DFT results

NbW4 (I4/mmm), (110) surface, 4.5 Å film / r2SCAN / average nearest-neighbor distance ⟨d$_{NN}$⟩: 2.591 angstrom / film thickness (nucleus to nucleus): 2.295 angstrom / shortest interatomic distance: 2.557 angstrom
Mg6SiGe2 (Immm), (001) surface, 20.2 Å film / PBEsol / average nearest-neighbor distance ⟨d$_{NN}$⟩: 2.729 angstrom / film thickness (nucleus to nucleus): 18.08 angstrom / shortest interatomic distance: 2.686 angstrom
CuInSSe (Cc), (010) surface, 12.1 Å film / PBE / average nearest-neighbor distance ⟨d$_{NN}$⟩: 2.376 angstrom / film thickness (nucleus to nucleus): 10.47 angstrom / shortest interatomic distance: 2.225 angstrom
CdZnO$_2$ (cadmium zinc oxide) (Pmn2$_1$, #31), (0 1 0) surface, thickness t = 6.1 Å / PBEsol / average nearest-neighbor distance ⟨d$_{NN}$⟩: 1.928 angstrom / film thickness (nucleus to nucleus): 4.991 angstrom / shortest interatomic distance: 1.884 angstrom
AgNiAl (I4mm), (110) surface, 10.6 Å film / PBE / average nearest-neighbor distance ⟨d$_{NN}$⟩: 2.497 angstrom / film thickness (nucleus to nucleus): 8.654 angstrom / shortest interatomic distance: 2.325 angstrom
RuPtO$_4$ (ruthenium platinum oxide) (Cmmm, #65), (1 0 0) surface, thickness t = 6.4 Å / PBE / average nearest-neighbor distance ⟨d$_{NN}$⟩: 1.960 angstrom / film thickness (nucleus to nucleus): 5.824 angstrom / shortest interatomic distance: 1.876 angstrom
Ga$_2$Al$_4$Te$_3$Se$_3$, ultrathin sheet / PBE / average nearest-neighbor distance ⟨d$_{NN}$⟩: 2.542 angstrom / vertical height h between the lowest and highest atoms: 4.967 angstrom / cell parameter a: 6.865 angstrom / average distance from Al to its 4 nearest neighbors: 2.566 angstrom / average distance from Ga to its 4 nearest neighbors: 2.609 angstrom
Sc$_4$AlGaN$_6$ (scandium aluminum gallium nitride) (C2/m, #12), (0 1 0) surface, thickness t = 9.2 Å / r2SCAN / average nearest-neighbor distance ⟨d$_{NN}$⟩: 2.053 angstrom / film thickness (nucleus to nucleus): 7.425 angstrom / shortest interatomic distance: 1.970 angstrom